Calculated properties

Within DFT-PBEsol, migration of interstitial N along the Σ3 (111) symmetric tilt grain boundary about [1-10] in CsCl-structured IrAl (remark: not checked against measurements) is found to have a segregation energy from the same defect in bulk IrAl (negative if bound) of -2.12 eV.